Simulation summary

## half-Heusler lithium zinc phosphide, -1% (111) biaxial strain
PBEsol on HSE06 bands + SOC results
orientation-averaged electron mobility at 300 K: 253.7 cm²/(V s)
mean electron mobility in the plane of strain at 300 K: 254.2 cm²/(V s)
μe at 300 K (⊥ strained plane): 252.7 cm²/(V s)
hole mobility μh at 300 K (averaged over directions): 161.3 cm²/(V s)
hole mobility at 300 K averaged over directions in the strained plane: 198.2 cm²/(V s)
μh (300 K, perpendicular to the strained plane): 87.40 cm²/(V s)
expt.: unstrained LiZnP (F-43m): electron mobility 5.7 cm²/(V s), hole mobility 25 cm²/(V s)

## AlB2N3 [Cm], -1% (001) biaxial strain
PBEsol on HSE06 bands + SOC results
orientation-averaged electron mobility at 300 K: 96.83 cm²/(V s)
mean electron mobility in the plane of strain at 300 K: 102.0 cm²/(V s)
μe at 300 K (⊥ strained plane): 86.45 cm²/(V s)

## AsNaTe2 [R3m]
PBEsol on HSE06 bands + SOC results
orientation-averaged electron mobility at 300 K: 469.3 cm²/(V s)
electron mobility perpendicular to the c axis at 300 K: 636.6 cm²/(V s)
electron mobility along the c axis at 300 K: 134.5 cm²/(V s)
hole mobility μh at 300 K (averaged over directions): 35.16 cm²/(V s)
μh (⊥ c, 300 K): 43.04 cm²/(V s)
μh (∥ c, 300 K): 19.38 cm²/(V s)

## HfPtSi [F-43m]
PBEsol on HSE06 bands + SOC results
orientation-averaged electron mobility at 300 K: 57.64 cm²/(V s)
electron mobility along the stress direction at 300 K: 57.64 cm²/(V s)
μn (⊥ stress, avg., 300 K): 57.64 cm²/(V s)
hole mobility μh at 300 K (averaged over directions): 129.1 cm²/(V s)
μh along the stress axis at 300 K: 129.1 cm²/(V s)
mean hole mobility transverse to the applied stress at 300 K: 129.1 cm²/(V s)

## AlInN2 [I-42d], uniaxial strain ∥ [001]: -0.5%
PBEsol on HSE06 bands + SOC results
orientation-averaged electron mobility at 300 K: 695.0 cm²/(V s)
electron mobility along the stress direction at 300 K: 626.7 cm²/(V s)
μn (⊥ stress, avg., 300 K): 729.1 cm²/(V s)
hole mobility μh at 300 K (averaged over directions): 43.27 cm²/(V s)
μh along the stress axis at 300 K: 61.72 cm²/(V s)
mean hole mobility transverse to the applied stress at 300 K: 34.04 cm²/(V s)

## ZnGeSe2 [R3m]
PBEsol on HSE06 bands + SOC results
remark: doubtful
orientation-averaged electron mobility at 300 K: 76.87 cm²/(V s)
electron mobility perpendicular to the c axis at 300 K: 83.70 cm²/(V s)
electron mobility along the c axis at 300 K: 63.21 cm²/(V s)
hole mobility μh at 300 K (averaged over directions): 40.16 cm²/(V s)
μh (⊥ c, 300 K): 37.83 cm²/(V s)
μh (∥ c, 300 K): 44.84 cm²/(V s)

## GeSi3 [P-6m2], -3% (0001) biaxial strain
PBEsol on HSE06 bands + SOC results
orientation-averaged electron mobility at 300 K: 389.6 cm²/(V s)
mean electron mobility in the plane of strain at 300 K: 337.8 cm²/(V s)
μe at 300 K (⊥ strained plane): 493.1 cm²/(V s)
μh (300 K, perpendicular to the strained plane): 1420 cm²/(V s)

## CsK2Sb [Fm-3m], -2% biaxial strain in the (001) plane
PBEsol on HSE06 bands + SOC results
orientation-averaged electron mobility at 300 K: 227.5 cm²/(V s)
mean electron mobility in the plane of strain at 300 K: 215.7 cm²/(V s)
μe at 300 K (⊥ strained plane): 251.1 cm²/(V s)

## indium sulfide [Imm2], uniaxial strain ∥ [100]: +1%
PBEsol on HSE06 bands + SOC results
orientation-averaged electron mobility at 300 K: 168.1 cm²/(V s)
electron mobility along the stress direction at 300 K: 148.4 cm²/(V s)
μn (⊥ stress, avg., 300 K): 177.9 cm²/(V s)
expt.: In2S3 (β, I41/amd): electron mobility 17.6 cm²/(V s) (298 K, n-type, highest reported value)

## Si2Sn [I41/amd], +1.6% (110) biaxial strain
PBEsol on HSE06 bands + SOC results
orientation-averaged electron mobility at 300 K: 1620 cm²/(V s)
mean electron mobility in the plane of strain at 300 K: 1668 cm²/(V s)
μe at 300 K (⊥ strained plane): 1526 cm²/(V s)
hole mobility μh at 300 K (averaged over directions): 6314 cm²/(V s)
hole mobility at 300 K averaged over directions in the strained plane: 5734 cm²/(V s)
μh (300 K, perpendicular to the strained plane): 7474 cm²/(V s)

## STeZn2 [P3m1], uniaxial strain ∥ [0001]: +1.5%
PBEsol on HSE06 bands + SOC results
orientation-averaged electron mobility at 300 K: 394.2 cm²/(V s)
electron mobility along the stress direction at 300 K: 469.6 cm²/(V s)
μn (⊥ stress, avg., 300 K): 356.4 cm²/(V s)
hole mobility μh at 300 K (averaged over directions): 126.5 cm²/(V s)
μh along the stress axis at 300 K: 22.81 cm²/(V s)
mean hole mobility transverse to the applied stress at 300 K: 178.3 cm²/(V s)

## Mg3O4Zn [P4/mmm], uniaxial strain ∥ [100]: -4.5%
PBEsol on HSE06 bands + SOC results
orientation-averaged electron mobility at 300 K: 234.6 cm²/(V s)
electron mobility along the stress direction at 300 K: 240.4 cm²/(V s)
μn (⊥ stress, avg., 300 K): 231.7 cm²/(V s)